Calculated properties

compound	case	method	remark	result
cubic In2O3	carbon on the oxygen site, 1E20 defects/cm3 of charge +4, C shifted off its lattice site (interstitial-like, adjacent vacancy), no phonon scattering by carriers, single-mode RTA, 300 K	PBEsol (partly with r2SCAN force constants) + T-matrix and Boltzmann transport	the same calculation in r2SCAN missed its lab check on dopants that give free carriers; the defect's scattering is probably a little low; the change in the bonds probably reaches beyond the atoms calculated; rough, as an atom is too loosely held to be harmonic	frequency below which phonons carry 50% of the heat 1.1 THz; phonon mean free path at 50% cumulative thermal conductivity 160 nm
bare amorphous HfO2 substrate	reaction [C2H6N]* + HfCl4 → Cl* + [C2H6N]HfCl3* at a full inhibitor layer of (dimethylamino)trimethylsilane (bound by SiMe3(NMe2) → SiC3H9* + C2H6N*; 0.8 per nm²), 1.19 nm² surface unit cell	optB88-vdW//r2SCAN+rVV10	not checked against measurements; one patch of a glass that a learned potential made; other bonds change too	energy of the separated products relative to the separated reactants -0.22 eV